Calculated properties

At the r²SCAN+rVV10 level, the band of the Si-O stretch of OH bonded to Si (mixed with the bend of OH bonded to Si; motion of the slab's own bonds; 6 modes per cell) at the reacting site before the step La-O-H* + HfCl4 → La-O-HfCl3* + HCl (earlier: LaCp3 binds at O-H and loses Cp as CpH, then H2O replaces the grafted group's Cp with OH, releasing CpH (twice)) on OH-terminated α-cristobalite SiO₂(101) with 4.9 single Si-OH groups per nm² (cell area 1.6 nm²) (remark: not checked against measurements; other bonds also changed, which the equation doesn't show) shows an infrared intensity (per cell, field normal to the surface) of 480 km/mol.